Computed values

Task: estimate the DFT-PBE result for a two-dimensional (2D) nanosheet of ordered Al₀.₁₂₅Ga₀.₈₇₅Te₀.₂₅Se₀.₂₅S₀.₅.
Answer: formation energy -0.56 eV/atom